DFT results

PtCoMnTi (F4̄3m, cubic); r²SCAN; average Bader charge of Ti: 1.54 e; average Bader charge of Mn: 0.71 e; average Bader charge of Co: -0.38 e; average Bader charge of Pt: -1.86 e